Computed values

[HSE06+SOC] InAlP (In fraction 0.5)/germanium heterojunction (substrate: GaAs(110)) (remark: this method failed a lab check: barrier for electrons): Ec(Ge) - Ec(In0.5Al0.5P) = -0.197 eV
[HSE06+SOC] InAsSb (Sb fraction 0.3125)/GaAsSb (Sb fraction 0.8125) heterojunction (substrate: GaSb(001)): Ec(GaAs0.1875Sb0.8125) - Ec(InAs0.6875Sb0.3125) = 0.485 eV, Ev(InAs0.6875Sb0.3125) - Ev(GaAs0.1875Sb0.8125) = -0.208 eV, calculated energy gap of InAs0.6875Sb0.3125 = 0.097 eV
[HSE06+SOC] GaN/In0.375Al0.625N on ZnO(10−10) (remark: the electron barrier from the first layer into the second missed its lab check): Ec(In0.375Al0.625N) - Ec(GaN) = -0.338 eV
[HSE06+SOC] AlAsSb (Sb fraction 0.25)/AlAsSb (Sb fraction 0.625) heterojunction (substrate: InP(001)): Ec(AlAs0.375Sb0.625) - Ec(AlAs0.75Sb0.25) = 0.158 eV
[HSE06+SOC] SiSn (Sn fraction 0.09375)/SiGe (Ge fraction 0.53125) heterojunction (substrate: Si0.75Ge0.25(110)) (remark: the electron barrier from the first layer into the second missed its lab check): Ec(Si0.46875Ge0.53125) - Ec(Si0.90625Sn0.09375) = 0.219 eV, Ev(Si0.90625Sn0.09375) - Ev(Si0.46875Ge0.53125) = -0.210 eV, calculated energy gap of Si0.90625Sn0.09375 = 0.852 eV
[HSE06+SOC] SiGe (Ge fraction 0.6875)/Si0.53125Ge0.34375Sn0.125 heterojunction (substrate: Ge(001)) (remark: the electron barrier from the first layer into the second missed its lab check): Ec(Si0.53125Ge0.34375Sn0.125) - Ec(Si0.3125Ge0.6875) = 0.000 eV, Ev(Si0.3125Ge0.6875) - Ev(Si0.53125Ge0.34375Sn0.125) = 0.080 eV, calculated energy gap of Si0.53125Ge0.34375Sn0.125 = 0.850 eV
[HSE06+SOC] Al0.4375Ga0.5625As0.75P0.25/InAlP (In fraction 0.4375) heterojunction (substrate: GaAs(001)): Ec(In0.4375Al0.5625P) - Ec(Al0.4375Ga0.5625As0.75P0.25) = -0.126 eV
[HSE06+SOC] gallium nitride/InAlN (In fraction 0.375) heterojunction (substrate: GaN(0001)) (remark: the electron barrier from the first layer into the second missed its lab check): Ec(In0.375Al0.625N) - Ec(GaN) = -0.446 eV, calculated energy gap of In0.375Al0.625N = 2.882 eV
[HSE06+SOC] In0.875Ga0.125As0.25P0.75/In0.25Al0.75P0.625Sb0.375 heterojunction (substrate: InP(001)) (remark: the electron barrier from the first layer into the second and hole barrier from the first layer into the second missed their lab checks): Ec(In0.25Al0.75P0.625Sb0.375) - Ec(In0.875Ga0.125As0.25P0.75) = 0.600 eV
[HSE06+SOC] In0.3125Al0.3125Ga0.375As0.3125P0.6875/Zn0.6875Mg0.3125S0.1875Se0.8125 heterojunction (substrate: Ge(110)) (remark: this method failed a lab check: barrier for electrons): Ec(Zn0.6875Mg0.3125S0.1875Se0.8125) - Ec(In0.3125Al0.3125Ga0.375As0.3125P0.6875) = -0.291 eV
[HSE06+SOC] AlGaN (Al fraction 0.5)/InAlN (In fraction 0.25) heterojunction (substrate: GaN(0001)) (remark: the electron barrier from the first layer into the second missed its lab check): Ec(In0.25Al0.75N) - Ec(Al0.5Ga0.5N) = -0.545 eV
[HSE06+SOC] In0.4375Al0.5625As0.0625P0.9375/In0.0625Al0.875Ga0.0625As heterojunction (substrate: GaAs(001)): Ec(In0.0625Al0.875Ga0.0625As) - Ec(In0.4375Al0.5625As0.0625P0.9375) = 0.004 eV
[HSE06+SOC] Al0.4375Ga0.5625As0.4375P0.5625/In0.1875Al0.8125As0.4375P0.5625 heterojunction (substrate: GaAs(001)): Ec(In0.1875Al0.8125As0.4375P0.5625) - Ec(Al0.4375Ga0.5625As0.4375P0.5625) = -0.077 eV
[HSE06+SOC] InAs0.5P0.3125Sb0.1875/In0.1875Ga0.8125P0.25Sb0.75 on InAs(001): Ec(In0.1875Ga0.8125P0.25Sb0.75) - Ec(InAs0.5P0.3125Sb0.1875) = 0.523 eV, calculated energy gap of In0.1875Ga0.8125P0.25Sb0.75 = 0.505 eV